Calculated properties

We ran optB86b-vdW on ordered VS0.5Se1.5 (P3m1, No. 156) ((0001) in-plane biaxial strain of -1%) and found that its DOS near E_F (about ±0.2 eV) is 0.502 states/eV per atom, its near-E_F spin polarization is -17.64 % and its largest single-site spin moment (m_max) is 0.767 Bohr magnetons.
We ran PBEsol on HfZrSiO6 (P3m1, No. 156) (in the HfZrTiO6 lattice) and found that its hole eff. mass (directional harmonic avg.) is 1.241 m_e.
When CdCu3S4 (P3m1) is calculated with PBEsol, the V/N is 18.7 A^3/atom.
When ordered Hf0.25Zr0.75S2 (Cmmm, No. 65) is calculated with MACE-MPA-0 (machine-learned potential) (remark: doubtful: it relaxed to a cell whose proportions differ from the given one's by over 8%), the V/N is 20.4 A^3/atom.
We ran PET-MAD-S 1.6 (machine-learned potential) on Sn2SiC2 (R3m, No. 160) (remark: without LO-TO splitting) and found that its highest-frequency Γ mode without LO–TO splitting is 1158 1/cm.
When HfSi2C3 (I-4m2, No. 119) is calculated with PBEsol (remark: doubtful: the gap is so narrow that the bands may be inverted), the hole eff. mass (directional harmonic avg.) is 0.616 m_e.
We ran PBEsol on Sc2GaN3 (P-3m1, No. 164) (in the Sc2InN3 lattice) and found that its avg. NN distance r_NN is 2.253 Å and its average of the 6 shortest interatomic distances from the Ga site is 2.230 Å.
When YScGa4N6 (Cm, No. 8) is calculated with SevenNet-l3i5 (machine-learned potential), the shear modulus (VRH average) is 58.62 GPa, the Young's modulus (Voigt–Reuss–Hill average) is 155.6 GPa, the ν_VRH is 0.327, the polycrystalline longitudinal sound velocity is 6.595 km s⁻¹, the transverse wave speed c_T in a polycrystalline solid is 3.344 km s⁻¹ and the elastic Debye temperature θ_D is 473.2 K.
When SrAl2SnO6 (I-42m, No. 121) is calculated with PBE, the computed bandgap energy is 0.98 eV.
We ran PBEsol on Al5GaN6 (P31m, No. 157) (uniaxial ε_[0001] = -4.5%, ε_⊥ = 0) and found that its avg. NN distance r_NN is 1.870 Å, its minimum first-shell distance around Al is 1.862 Å and its distance from aluminum to the furthest atom in its first coordination sphere is 1.874 Å.
When D022 NbAl3 (I4/mmm) (+3.6% uniaxial strain along [001]) is calculated with SevenNet-0 (machine-learned potential), the minimum optical phonon frequency ω_min at the Γ point (imaginary modes negative) is 118.5 1/cm.
When Lu2NiSiS6 (P4/mmm) is calculated with PBEsol, the mass density is 5.902 g cm⁻³, the avg. NN distance r_NN is 2.369 Å, the cell length a is 4.441 Å, the unit-cell parameter c is 8.972 Å and the average of the 12 shortest interatomic distances from the Lu site is 3.161 Å.
When In2GaN3 (P3m1, No. 156) is calculated with PBE (remark: doubtful), the c44 is 51.13 GPa, the ν_VRH is 0.307, the empirical-model Hv is 8.815 GPa, the polycrystalline longitudinal sound velocity is 5.701 km s⁻¹, the transverse wave speed c_T in a polycrystalline solid is 3.010 km s⁻¹ and the elastic Debye temperature θ_D is 409.3 K.
We ran LAK on Li4SrCS (P-6m2, No. 187) and found that its hole eff. mass (directional harmonic avg.) is 0.745 m_e.
When SnSi7C4Ge4 (P3m1) is calculated with LDA, the DOS near E_F (about ±0.4 eV) is 0.262 states/eV per atom.
We ran HSE06@PBE on ordered Hf0.5Zr0.5S2 (P-4m2, No. 115) and found that its computed bandgap energy is 1.75 eV.